DFT results

HSE06 ΔSCF on r²SCAN+rVV10 geometries gives a surface Mg atom (bonded to 5 O; 1.1 Å below the adsorbate-free surface's top heavy atom) beside intact adsorbed SiH2Cl2 on hydroxylated MgO(111), with 13.1 bridging OH per nm² (coverage 1.09 per nm²) (remark: its lab check passed, but had no case like this; its calibration, in a metal, may not carry over; at best metastable, as a reacted form is lower; a bond of the surface opens) an E$_{B}$(Mg 2p3/2) (adsorbate-free surface E$_{vac}$ = 0, calibrated to one experimental line) of 51.95 eV.